Calculated properties

CrSiTe3 [R-3], sheet, 1 layer | r²SCAN+rVV10 | magnetic moment: 0.60 μB per atom
MnCoPd6 [P4/mmm] | r²SCAN | magnetic moment: 0.99 μB per atom
Fe4 Ge1 O8 Zn1 [F-43m] | RPBE | magnetic moment: 1.29 μB per atom
Ni1 Pt2, slab model of the (0001) surface, about 13 Å thick ({111} on the underlying cubic axes), with Pd for the outermost Pt | GGA-PBEsol (remark: doubtful) | magnetic moment: 0.51 μB per atom
vanadium dioxide(B), (001)-oriented surface, 6.2 Å film | r²SCAN+D3(BJ)-ATM | magnetic moment: 0.33 μB per atom
PtRhCo4Ni2Al8 [I4/mmm] | GGA-PBE | magnetic moment: 0.15 μB per atom
Fe2Co, (010) film, about 8 Å thick ({110} on the underlying cubic axes), with Ru for the outermost Fe | r²SCAN | magnetic moment: 1.84 μB per atom
Al1 F5 Fe1(100) [Immm], 9.0 Å film | RPBE | magnetic moment: 0.57 μB per atom